| formula | case | theory | remark | result |
|---|---|---|---|---|
| amorphous Si3N4 with 4.3 F and 4.3 NH per nm² | surface N atom (bonded to H and 2 Si; 1.8 Å below the surface's top heavy atom; one of 5 alike) | PBEsol ΔSCF on r²SCAN+rVV10 geometries | its lab check passed, but had no case like this; one small patch, and a learned potential made the glass; the surface is metastable, as it has a lower form | N 1s core ionization energy (vacuum-level reference, calibrated using one measured peak) 403.42 eV; ΔBE(N 1s) vs. the substrate peak 0.49 eV |
| a-SiO2 (4.1 OH/nm²) | N atom (in C7H20NSi, which has no bond to the surface; bonded to H, 2 C and Si; donating an H bond to O) of reacted SiMe3(NEt2) (turned into C7H20NSi (with H from the slab, with no bond to the surface)), surface coverage 0.69 nm⁻² | PBEsol ΔSCF on r²SCAN+rVV10 geometries | its lab check passed, but had no case like this; one small patch, and a learned potential made the glass; the surface is metastable, as it has a lower form; other products may be lower | N 1s core-electron binding energy (CEBE) from the adsorbate-free substrate's vacuum level on a scale anchored to one measured line 405.95 eV |